| compound | system | theory | remark | F 1s core-electron binding energy shift (ΔCEBE) relative to F bound to C in an isolated CF3COOH molecule [eV] | initial-state contribution to the F 1s core-level shift relative to F bonded to C in gas-phase CF3COOH [eV] | final-state contribution to the F 1s core-level shift relative to F bonded to C in gas-phase CF3COOH [eV] |
|---|---|---|---|---|---|---|
| clean m-HfO2(-111) | F atom (bonded to C; one of 3 alike) of intact adsorbed CF3COOH, coverage 0.76 per nm² | r2SCAN ΔSCF on r2SCAN+rVV10 geometries | not checked against measurements; at best metastable, as a reacted form is lower; a bond of the surface opens | -1.70 | -0.62 | -1.08 |